an As dangling bond (backed by one As, one Ga and one In) with S in place of the As near the interface of Al2O3 on As-terminated In0.5Ga0.5As(001) (0.9 Å inside the In0.5Ga0.5As from interface 1, where its top As-terminated (001) surface meets Al2O3) was studied in HISS (remark: one site in one model; a metastable level in HSE06; the same calculation in HSE06 missed its lab check), where its Et − Ev (0/-1), In0.5Ga0.5As equals 0.84 eV.